Simulation summary

At the DFT-LDA level, Si-doped polar orthorhombic ZrO$_{2}$ (Pca2₁) with Si on 6.25% of cation sites (coherently strained (111) film, 0% biaxial, disorder represented by one Zr$_{30}$Si$_{2}$O$_{64}$ quasirandom cell, single ferroelectric domain, 1-axis long, 3-axis parallel to the fluorite-referenced polarization) (remark: not checked against measurements) shows a stiffness coefficient C11 of 341 GPa, a stiffness coefficient C22 of 374 GPa, a stiffness coefficient C33 of 381 GPa, a stiffness coefficient C23 of 135 GPa, a stiffness coefficient C13 of 123 GPa and a stiffness coefficient C12 of 136 GPa.